Simulation summary

r²SCAN+rVV10 predicts that GaN in the flat-layer P6_3/mmc-type hexagonal structure (planarity imposed), 16.7% of cation sites occupied by Gd (epitaxially strained to the (0001) plane of the wurtzite phase at +2% biaxial strain, single Ga40Gd8N48 SQS) has a mean Bader charge of Ga of 1.66 e, a mean Bader charge of Gd of 1.90 e and a mean Bader charge of N of -1.70 e.

r²SCAN+rVV10 gives ZB Ga0.75Sc0.25N containing 12.5% gadolinium (cation basis) (zero external stress, random alloy modelled by one Ga30Sc12Gd6N48 SQS) a mean Bader charge of Ga of 1.61 e, a mean Bader charge of Sc of 1.87 e, a mean Bader charge of Gd of 1.86 e and a mean Bader charge of N of -1.71 e.

r²SCAN+rVV10 gives GaN in the flat-layer P6_3/mmc-type hexagonal structure (planarity imposed), 41.7% of cation sites occupied by Lu (zero external stress, random alloy modelled by one Ga28Lu20N48 SQS) a mean Bader charge of Ga of 1.63 e, a mean Bader charge of Lu of 1.96 e and a mean Bader charge of N of -1.76 e.

r²SCAN+rVV10 predicts that tetragonal (P42/nmc) ZrO2 with Ga on 6.25% of the cation sites and compensating vacancies on 1.56% of the O sites (clamped to the polar phase's (111) plane at -3% biaxial strain, in its own lowest orientation, one quasi-random Zr30Ga2O63 cell) (remark: the tetragonal cell is distorted, and is tetragonal only on average) has a mean Bader charge of Ga of 2.01 e, a mean Bader charge of Zr of 2.69 e and a mean Bader charge of O of -1.34 e.

r²SCAN+rVV10 predicts that layered hexagonal (held flat) GaN with O on 12.5% of anion sites and compensating vacancies on 4.17% of cation sites (unstrained Ga46N42O6 supercell) has a mean Bader charge of Ga of 1.73 e, a mean Bader charge of N of -1.71 e and a mean Bader charge of O of -1.33 e.

r²SCAN+rVV10 gives zinc blende GaN with Sr on 12.5% of the cation sites and Ti on 12.5% of the cation sites (stress-free, one quasi-random Ga36Sr6Ti6N48 cell) a mean Bader charge of Ga of 1.62 e, a mean Bader charge of Ti of 2.01 e, a mean Bader charge of Sr of 1.44 e and a mean Bader charge of N of -1.65 e.

r²SCAN+rVV10 gives w-GaN:Y with Y at 16.7% of cation sites ((0001) film, biaxial strain ε = -2%, one quasi-random cation arrangement in a Ga40Y8N48 cell) a mean Bader charge of Ga of 1.64 e, a mean Bader charge of Y of 1.99 e and a mean Bader charge of N of -1.70 e.

r²SCAN+rVV10 predicts that Zn and Zr co-doped wurtzite GaN (16.7% and 16.7% of cation sites, respectively) ((0001) film, biaxial strain ε = -2%, one quasi-random cation arrangement in a Ga32Zn8Zr8N48 cell) has a mean Bader charge of Ga of 1.66 e, a mean Bader charge of Zn of 1.10 e, a mean Bader charge of Zr of 2.28 e and a mean Bader charge of N of -1.67 e.

r²SCAN+rVV10 predicts that zinc-blende-type GaN alloyed with Sr and Sn at cation fractions of 25% and 25%, respectively (zero external stress, random alloy modelled by one Ga24Sr12Sn12N48 SQS) has a mean Bader charge of Ga of 1.59 e, a mean Bader charge of Sn of 1.93 e, a mean Bader charge of Sr of 1.45 e and a mean Bader charge of N of -1.64 e.

r²SCAN+rVV10 gives layered hexagonal (held flat) Ga0.75Sc0.25N with La on 4.17% of the cation sites (stress-free, one quasi-random Ga34Sc12La2N48 cell) a mean Bader charge of Ga of 1.66 e, a mean Bader charge of Sc of 1.90 e, a mean Bader charge of La of 1.82 e and a mean Bader charge of N of -1.73 e.

r²SCAN+rVV10 gives the polar Pca2₁ phase of Hf0.5Zr0.5O2 with 6.25 cat.% Ga and compensating vacancies on 1.56% of O sites ((001) film, biaxial strain ε = -2%, one quasi-random cation arrangement in a Hf15Zr15Ga2O63 cell) a mean Bader charge of Ga of 2.02 e, a mean Bader charge of Hf of 2.72 e, a mean Bader charge of Zr of 2.68 e and a mean Bader charge of O of -1.35 e.

r²SCAN+rVV10 predicts that GaN in the flat-layer P6_3/mmc-type hexagonal structure (planarity imposed), 33.3% of cation sites occupied by La (epitaxially strained to the (0001) plane of the wurtzite phase at +2% biaxial strain, single Ga32La16N48 SQS) has a mean Bader charge of Ga of 1.57 e, a mean Bader charge of La of 1.85 e and a mean Bader charge of N of -1.66 e.